First-principles data

HISS+SOC run on (100)-oriented Zr4RhGe surface (I422), 9.8 Å thin film finished: near-Fermi-level density of states (DOS, window half-width ≈ 0.2 eV) = 0.775 states/eV per atom
HSE06 run on Nb6MoRu (Pm-3), Ti on the Nb site, 1 of 24 replaced finished: near-Fermi-level density of states (DOS, window half-width ≈ 0.4 eV) = 0.776 states/eV per atom
vdW-DF-cx run on SrMgSi (Pnma), La substituting for Sr, 1 in 16 finished: calculated electronic gap between occupied and empty levels = 0.000 eV
r²SCAN run on NiSi2 (Fm-3m), Ta on the Ni site, 1 of 8 replaced finished: energy of substitution = 3.10 eV
r²SCAN run on K3In2Br5 (I4/mmm), neutral K-site vacancy (site 2 of 2), cell size N_atoms = 30 finished: calculated largest Eg near the Fermi energy = 1.677 eV, calculated electronic gap between occupied and empty levels = 0.000 eV
HSE06 run on FeRu3Al12 (Amm2) finished: strong-absorption onset (α = 10 μm⁻¹) = 1.496 eV, optical reflectance for 589 nm light = 42.37 %, n at 589 nm = 4.395, extinction coefficient κ (λ = 589 nm) = 1.183, n at 193 nm = 1.722, extinction coefficient κ (λ = 193 nm) = 2.624
MS-B86bl run on (010)-oriented WAs2 surface (Cmc21), 5.9 Å thin film finished: WF = 4.85 eV
HSE06 run on Ba4Sr4Ca5 (P-1), neutral Sr antisite on the Ca site (next to 4 Ba and 8 Ca), 26 atoms per supercell, pure elements as reference (remark: doubtful: it includes the strain energy of another functional's geometry) finished: E_f = 0.00 eV
PBEsol run on antiperovskite Cr3NAs (remark: doubtful) finished: vt (polycrystal) = 4.072 km/s, elastic Debye temperature θD = 607.6 K
r²SCAN run on HfPtNiZn (I-4m2) finished: ΔEf = -0.69 eV atom⁻¹
rVV10 run on TiPt4Se10 (P-3m1), Ga on the Pt site (site 1 of 2), 1 of 12 replaced finished: near-Fermi-level density of states (DOS, window half-width ≈ 0.4 eV) = 0.319 states/eV per atom
r²SCAN run on Ta12IrRh3 (Fm-3) finished: volume per atom = 17.0 Å³/atom
HSE06 run on BaMg2S3 (Immm), (010) surface, 12.9 Å film finished: calculated VBM–CBM gap = 2.79 eV
revTPSS run on ordered CaHf0.5Zr0.5Sb2 (P2/m), neutral Zr antisite on the Hf site, 32 atoms per supercell, pure elements as reference (remark: doubtful: it includes the strain energy of another functional's geometry) finished: E_f = -0.37 eV
vdW-DF run on ordered Sn0.0625Si0.4375Ge0.5 (P-42m), neutral Si-site vacancy (site 2 of 4), 32 atoms per supercell, pure elements as reference (remark: doubtful: it includes the strain energy of another functional's geometry) finished: E_f = 2.37 eV
OFR2 run on YZr5Zn6 (Immm) finished: near-Fermi-level density of states (DOS, window half-width ≈ 0.4 eV) = 0.709 states/eV per atom